r2SCAN+rVV10 run on beryllium selenide (space group #164) finished: mean atomic volume = 19 A^3/atom
DFT-PBEsol run on rock salt tin telluride (space group #225), +3% uniaxial strain along [110], other dimensions held (remark: doubtful: the k-mesh, or the interpolation on it, may be too coarse; without LO-TO splitting) finished: highest optical phonon frequency at Γ = 24 cm^-1 [lab value: unstrained SnTe (rock salt, Fm-3m): zone-centre TO phonon = 3.2 meV (4 K)]
DFT-HSE06 run on Cd4MgS4Se (space group #160), +2.4% biaxial strain in the (11-20) plane finished: calculated energy gap = 1.6 eV
BEEF-vdW run on KScTe2 (space group #194) finished: mean atomic volume = 34 A^3/atom
DFT-PBEsol run on MgLaPtGe2 (space group #119) finished: enthalpy of formation = -0.8 eV per atom
DFT-PBEsol run on LaYCu2Al6 (space group #38) finished: enthalpy of formation = -0.5 eV per atom
vdW-DF3-opt1 run on cyanogen (space group #61), at 4 GPa finished: calculated energy gap = 3.6 eV
rMS-RPBEl run on HgZn3Te2S2 (space group #8) finished: m_e* = 0.09 m_e
SevenNet-l3i5 (machine-learned potential) run on SrAu2Al3 (space group P6/mmm) finished: incompressibility = 71 GPa
mBEEF run on Cu2SbTe (space group P-6m2) finished: density of states within about 0.2 eV of the Fermi energy = 0.425 states/eV per atom
evGW0@r2SCAN run on In3AlN4 (space group #6) finished: calculated minimum direct band gap = 1.067 eV
DFT-r2SCAN run on Ir7Cd (space group Fm-3m) finished: calculated density = 20.64 g/cm³, average nearest-neighbor distance = 2.747 Å, a = 7.771 Å, average distance from the Cd site to its 12 nearest neighbors = 2.747 Å
optB88-vdW run on Mo2Si3C5 (space group R3m), -1.5% uniaxial strain along [0001] finished: density of states within about 0.2 eV of the Fermi energy = 0.334 states/eV per atom
DFT-PBEsol run on CaLa2AlO (space group #123) finished: room-temperature resistivity = 32 uOhm cm
SG4 run on LuIn2S4 (space group #74) finished: enthalpy of formation = -1.0 eV per atom
DFT-HSE06 run on Ba2Sr2As2O (space group #139) finished: m_e* = 0.25 m_e
DFT-r2SCAN run on Ca4AsS2Cl (space group I4/mmm) finished: ε_s = 12
r2SCAN+D3(BJ) run on CsLaIn2I6 (space group #146) (remark: doubtful: it includes the strain energy of another functional's geometry) finished: enthalpy of formation = -1.5 eV per atom
SevenNet-0 (machine-learned potential) run on Pd9InSb2 (space group P-3m1), +4.5% shear strain between [0001] and [1-100] (remark: without LO-TO splitting) finished: highest optical phonon frequency at Γ = 173 cm^-1
HLE16 run on Bi4Se3O4 (space group #38) finished: m_e* = 0.56 m_e
MACE-MPA-0 (machine-learned potential) run on KB3S5 (space group #1), -1.2% uniaxial strain along [010] finished: mean atomic volume = 21 A^3/atom
MS-B86bl run on MgCd2ZnTe4 (space group I-4) finished: mean atomic volume = 34 A^3/atom
HISS run on AuAlSnS4 (space group I-4) finished: mean atomic volume = 23 A^3/atom
DFT-HSE06 run on In3Al3Sb2As4 (space group P3m1) finished: a = 4.284 Å, lattice parameter c = 20.97 Å, calculated density = 4.827 g/cm³, average nearest-neighbor distance = 2.571 Å, shortest Al–X distance (X in the first shell) = 2.454 Å, longest Al–X distance (X = first-shell neighbor) = 2.666 Å
DFT-r2SCAN run on MgNb2Ni3 (space group #123), on the lattice of MgNb2Ir3 finished: density of states within about 0.2 eV of the Fermi energy = 1.084 states/eV per atom
DFT-PBEsol run on SrAgLaIn (space group #99) finished: c33 = 54.34 GPa, c44 = 25.70 GPa, Drude ħω_p (rms average over x, y and z) = 3.048 eV, ω_p (basal plane) = 3.400 eV, c-axis Drude plasma frequency = 2.182 eV, product of resistivity and electron mean free path, averaged over directions = 19.07 10⁻¹⁶ Ω m²
DFT (LDA) run on Nb3WO8 (space group #221), +1.6% uniaxial strain along [111] finished: density of states within about 0.4 eV of the Fermi energy = 1.017 states/eV per atom, E_strain = 1.047 meV per atom, uniaxial tensile stress (negative in compression) = 2.599 GPa
HISS run on NbAu3 (space group P4/mmm) finished: incompressibility = 170 GPa
mBEEF run on PbSi3 (space group #42) finished: density of states within about 0.2 eV of the Fermi energy = 0.021 states/eV per atom
DFT-r2SCAN run on CaLaPS (space group R3m) finished: highest Γ-point phonon frequency of the simulation cell = 277.4 cm^-1
DFT-r2SCAN run on CaCu4P2 (space group R-3m), +0.5% biaxial strain in the (0001) plane finished: density of states within about 0.2 eV of the Fermi energy = 0.177 states/eV per atom, E_strain = 0.560 meV per atom, mean biaxial stress (tension positive) = 1.218 GPa
DFT-PBEsol run on TiZn2Ge (space group #123) finished: calculated energy gap = 0.0 eV